Computed values

## amorphous InGaZnO4 of low density (4.75 g/cm³), O atom (bonded to 1 In, 1 Ga and 1 Zn; 2.45 Å from the defect) at interstitial H (charge -1; as H on metal; nearest metals Ga at 1.6 Å, In at 2.3 Å, Zn at 2.7 Å, Ga at 3.0 Å and Ga at 3.0 Å)
LAK on r²SCAN geometries results
remark: such values missed their lab check; a learned potential made the glass; usually not the lowest form at this charge; includes a lasting rearrangement of the glass
quadrupole coupling C_Q of ¹⁷O: 5.81 MHz